Formula & Case & Theory & Remark & Result \\
\hline
cleavage of the Sn–O bond by HF in water for the Sn(OH)$_3$-OSn(OH)$_3$ cluster model of SnO$_2$ & 2 additional explicit water molecules, 1 M etchant, pathway in which the metal first binds the incoming group & ωB97M-V/C-PCM//B3LYP-D4 & this method missed its lab check; the change with temperature is unreliable; the metal has fewer neighbors than in many solids, so may react far more easily than its film; the metal may hold too few waters; ωB97M-V's barriers on metals are below measured ones; forms with a further bridge, which can be much lower, were left out & log10 of the Eyring rate per bond in s⁻¹ (80 °C, 1 mol/L of etchant) 5.8 \\
Ge–H bond breaking by F⁻ attack on GeH(SiH$_3$)(OH)-H in water (cluster model for SiGe) & plus 3 explicit H2O, etchant conc. 1 M, proceeding associatively & PBE0-D3(BJ)/SMD//B3LYP-D4 & this method missed its lab check; the change with temperature is unreliable; rough, as its top isn't a saddle; ωB97M-V's barriers for Ge and SiGe are far above those from measured etch rates & log10 of the Eyring rate per bond in s⁻¹ (80 °C, 1 mol/L of etchant) -10.3 \\
HF-induced Si–N bond rupture in SiH(NH$_2$)$_2$–NHSiH$_3$ (a model compound for polysilazane or hydrogen-rich nitride) in aqueous media & plus 3 explicit H2O, etchant conc. 1 M, proceeding associatively & r2SCAN-D4/SMD//B3LYP-D4 & this method missed its lab check; the change with temperature is unreliable; probably overstates the barrier, as another protonated group would leave first; ωB97M-V's Si-N barriers are far below those from measured etch rates & log10 of the Eyring rate per bond in s⁻¹ (80 °C, 1 mol/L of etchant) 4.3 \\
water-induced rupture of the Si–Si bond in the model SiGe cluster SiH(GeH$_3$)$_2$-SiH$_3$ in aqueous medium & model with 3 extra explicit waters, reacting directly in pure water without forming an adduct & PBE0-D3(BJ)/SMD//B3LYP-D4 & this method missed its lab check; the change with temperature is unreliable & log10 of the Eyring rate per bond in s⁻¹ (80 °C, in pure water) -9.7; log10 of the Eyring rate per bond in s⁻¹ (160 °C, in pure water) -6.9 \\